Computed values

When a film, in (110) orientation, of RuPtNi2Al2 (~8 Å thick, outermost Al replaced by Ge) is calculated with GGA-PBEsol, the average nearest-neighbour interatomic distance is 2.460 angstrom, the thickness d from the bottommost to the topmost atom is 6.396 angstrom and the shortest interatomic distance between a substituted site and the remainder of the film is 2.367 angstrom.

When the (110) surface of BaPtPdAl2 (Cmme) (6.7 Å film) is calculated with r²SCAN, the average nearest-neighbour interatomic distance is 2.661 angstrom, the slab thickness between the outermost nuclei is 4.854 angstrom and the shortest nearest-neighbor distance is 2.472 angstrom.

When the (110) surface of Ba2LuWO6 (Fm-3m) (8.8 Å film) is calculated with r²SCAN, the average nearest-neighbour interatomic distance is 2.117 angstrom, the slab thickness between the outermost nuclei is 8.341 angstrom and the shortest nearest-neighbor distance is 1.791 angstrom.

When Pd3AuZn4(110) (P4/mmm) (slab thickness = 4.1 Å) is calculated with r²SCAN, the average nearest-neighbour interatomic distance is 2.615 angstrom, the slab thickness between the outermost nuclei is 2.358 angstrom and the shortest nearest-neighbor distance is 2.601 angstrom.

When the (001) surface of NiAl12 (Im-3) (11.2 Å film) is calculated with r²SCAN, the average nearest-neighbour interatomic distance is 2.648 angstrom, the slab thickness between the outermost nuclei is 10.21 angstrom and the shortest nearest-neighbor distance is 2.521 angstrom.

When WIr2Al(110) (P4/mmm) (slab thickness = 10.0 Å) is calculated with r²SCAN, the average nearest-neighbour interatomic distance is 2.572 angstrom, the slab thickness between the outermost nuclei is 8.577 angstrom and the shortest nearest-neighbor distance is 2.473 angstrom.

When Ag2Al(010) (P21/m) (slab thickness = 7.5 Å) is calculated with r²SCAN, the average nearest-neighbour interatomic distance is 2.673 angstrom, the slab thickness between the outermost nuclei is 5.928 angstrom and the shortest nearest-neighbor distance is 2.616 angstrom.

When ZrTi3N4(100) (I4/mmm) (slab thickness = 4.3 Å) is calculated with r²SCAN, the average nearest-neighbour interatomic distance is 2.072 angstrom, the slab thickness between the outermost nuclei is 2.362 angstrom and the shortest nearest-neighbor distance is 2.053 angstrom.

We ran GGA-PBEsol on a film, in (101) orientation, of Ti4PtZn (~9 Å thick, outermost Ti replaced by Mn) and found that its average nearest-neighbour interatomic distance is 2.592 angstrom, its thickness d from the bottommost to the topmost atom is 7.405 angstrom and its shortest interatomic distance between a substituted site and the remainder of the film is 2.524 angstrom.

We ran GGA-PBEsol on SrSnS2(010) (P21/m) (slab thickness = 10.4 Å) and found that its average nearest-neighbour interatomic distance is 2.717 angstrom, its slab thickness between the outermost nuclei is 8.165 angstrom and its shortest nearest-neighbor distance is 2.453 angstrom.

When Al2GaP2As(010) (Imm2) (slab thickness = 7.8 Å) is calculated with r²SCAN, the average nearest-neighbour interatomic distance is 2.350 angstrom, the slab thickness between the outermost nuclei is 6.335 angstrom and the shortest nearest-neighbor distance is 2.323 angstrom.

When NaMgCuF6(11-20) (P312) (slab thickness = 5.1 Å) is calculated with HSE (remark: doubtful: the run may have ended in a false, metastable or unconverged electronic or spin state), the average nearest-neighbour interatomic distance is 1.839 angstrom and the shortest nearest-neighbor distance is 1.737 angstrom.